Computed values

Formula  Symmetry  Case  Functional  Remark  Result
YAsV2O8  I-4m2  -  r²SCAN  -  hole mass (harmonic mean over directions) 1.514 m_e
ZrSc₂CaO₆  R3, No. 146  at 2.5 gigapascals  HSE06+BSE  -  binding energy of the lowest direct exciton 0.904 eV; energy of the lowest bright exciton 5.293 eV; refractive index at 589 nm with excitons 2.138
ZnAgCuGeS₄  I4̄, No. 82  -  HSE  -  calculated band gap 1.61 eV
AlSc₂CaO  P4/mmm, No. 123  -  r²SCAN  -  resistivity times mean free path, ρλ (along c) 26.61 10⁻¹⁶ Ω m²
CuInSSe  I212121  -  SevenNet-0 (machine-learned potential)  -  formation energy -0.47 eV per atom
AcLa₂Na₃Te₆  C2/m, No. 12  -  GGA-PBEsol  doubtful  electron effective mass 0.46 electron masses
nickelous oxide (NiO)  R3̄m, No. 166  -3% uniaxial deformation along [11̄00], cell otherwise fixed  GGA-PBEsol  -  mean distance to the nearest neighbour 2.019 Å; shortest distance from Ni to its first shell of neighbours 2.019 Å; longest distance from Ni to its first shell of neighbours 2.050 Å
PbTl₂HgCl₄  C2/m, No. 12  (100) biaxial strain, ε = -1%  GW (G0W0@HSE06)  -  calculated band gap 3.27 eV